First-principles data

cubic Ga3 Ru1 Y1 in Pm-3m was studied in r²SCAN, where its net magnetic moment μ equals 0.00 μB per atom.

Within r2SCAN+rVV10, tetragonal Ag1 Cu2 P1 Te4(105) in I-42m is found to have a surface formation energy of 0.50 J/m2.

Within a calculation of effective masses (r2SCAN on HSE06's structure, without spin-orbit coupling), ZnBeSe2 in I-42d is found to have an energy separation between the highest and second-highest valence bands at the VBM k-point of 0.03 eV.

Within r²SCAN, monoclinic As1 Ni1 Zr2(111) in P21/m (without spin polarization) is found to have a surface formation energy of 1.57 J/m2.

monoclinic Ba1 Ir2 Sb2 in P21/m was studied in r²SCAN, where its net magnetic moment μ equals 0.00 μB per atom.

orthorhombic Ca1 In4 Ni1 in Cmcm was studied in r2SCAN+rVV10, where its mass density equals 7.02 g cm⁻³, its energy relative to the most stable decomposition products equals 13 meV atom⁻¹, its cohesive energy per atom equals 3.34 eV per atom and its total density of states (TDOS) at E_F equals 0.33 per eV per atom.

Within r2SCAN+rVV10, rhombohedral Li1 P1 Sn1 in R-3m is found to have an average volume per atom of 20.4 Å³ per atom.

orthorhombic Hf2 Ni3 Si4(101) in Cmce was studied in r²SCAN, where its ΔE_O* (r2SCAN) equals -1.92 eV, its ΔE_C* (r2SCAN) equals 2.17 eV and its r2SCAN-calculated ΔΔE_ads(C − O) equals 4.09 eV.

trigonal Al3 Ca3 O14 Sb1 Si2 in P321 was studied in an estimate of Ce³⁺'s light (r2SCAN+U ΔSCF and a learned potential's force constants, scaled to measurement), where its estimated photon energy of 5d → 4f emission from trivalent cerium equals 3.21 eV.

Within revTPSS, tetragonal Ga4 Tb1 Ti2 in I4/mmm (remark: 4f moments left out) is found to have a net magnetic moment μ of 0.00 μB per atom.

rhombohedral S3 Se1 Zn4 in R3m was studied in HSE06, where its calculated bandgap equals 2.78 eV.

cubic Tc2 V1 Zr1(311) in Fm-3m was studied in r²SCAN, where its surface formation energy equals 2.71 J/m2.

Within r²SCAN, tetragonal Au4 In1 Pd4 in I4/mmm is found to have an average volume per atom of 16.5 Å³ per atom.

Within r2SCAN+rVV10, monoclinic As1 Te2 Y3 in C2/m is found to have an average volume per atom of 27.5 Å³ per atom.

rhombohedral Cl6 Rb1 U1 in R-3 was studied in r2SCAN+rVV10, where its modulus of rigidity equals 8 GPa and its E-modulus equals 20 GPa.

orthorhombic Cu2 Fe1 O4 in Imma was studied in r2SCAN+U+rVV10, where its largest site-resolved magnetic moment equals 3.98 μ_B, its spontaneous magnetization equals 0.00 T and its energy of the lowest non-ferromagnetic order relative to the ferromagnetic state equals -36 meV per magnetic atom.

Within r2SCAN+rVV10, 2H-BaCoO3 in P63/mmc is found to have a formation energy of -2.12 eV per atom.

Within r2SCAN+U, CaV2O4 in P21/c is found to have a mass density of 4.61 g cm⁻³ and an energy relative to the most stable decomposition products of -72 meV atom⁻¹.

Within HSE06, paralstonite BaCa(CO3)2 is found to have a formation energy of -2.35 eV per atom.

Within r²SCAN, monoclinic Bi5 Fe2 O12 in C2/m is found to have a mass density of 8.61 g cm⁻³, an energy relative to the most stable decomposition products of 41 meV atom⁻¹ and a cohesive energy per atom of 4.13 eV per atom.

monoclinic B4 C1(010) in Cm was studied in r2SCAN+rVV10, where its VBM depth below vacuum equals 5.56 eV.

Within r²SCAN, Ba2Si3O8 in P21 is found to have a bulk modulus B of 63 GPa.

Within HSE06, triclinic Gd7 Lu1 Ni8 O16 in P-1 is found to have an average volume per atom of 15.9 Å³ per atom.

trigonal Al2 Nb1 Rh3 in P-3m1 was studied in r²SCAN (remark: the magnetic order is undecided), where its largest site-resolved magnetic moment equals 0.10 μ_B, its spontaneous magnetization equals 0.05 T, its absolute value of the spin polarization at E_F equals 23 % and its energy of the lowest non-ferromagnetic order relative to the ferromagnetic state equals 0.0 meV per magnetic atom.